{"compound": "Mg1 N1 Zr3", "space_group": "Pm-3m, no. 221", "method": "DFT (r2SCAN)", "density of states within about 0.2 eV of the Fermi level [states/eV per atom]": 0.481, "shear modulus (Hill average) [GPa]": 70.93, "Young's modulus (Hill average) [GPa]": 180.8, "elastic constant C11 [GPa]": 227.3, "elastic constant C12 [GPa]": 86.44, "elastic constant C44 [GPa]": 71.28}
{"compound": "LaIrPd", "space_group": "Imma", "method": "DFT (PBEsol)", "density of states within about 0.2 eV of the Fermi level [states/eV per atom]": 0.645}
{"compound": "Al1 Y4 Zn2", "space_group": "R-3m, no. 166", "system": "on the lattice of Ca4Zn2Al", "method": "hybrid DFT (HSE06)", "density of states within about 0.2 eV of the Fermi level [states/eV per atom]": 0.841}
{"compound": "Ba1 Bi4 Cu2", "space_group": "Cmmm, no. 65", "method": "rev-vdW-DF2", "density of states within about 0.2 eV of the Fermi level [states/eV per atom]": 0.518}